First-principles data

YSc2InN4 (space group Pmm2), -1% biaxial strain in the (010) plane
functional: SevenNet-0 (machine-learned potential)
volume per atom: 12.6 Å3/atom

PdCuAl2 (space group P4/mmm)
functional: PET-OMAD-S (machine-learned potential)
compression modulus: 136 GPa

CsKSe (space group No. 131)
functional: SG4
conduction-band effective mass: 0.34 m0

CuHg$_2$GaTe$_2$S$_2$ (space group No. 1)
functional: DFT-HSE06
conduction-band effective mass: 0.08 m0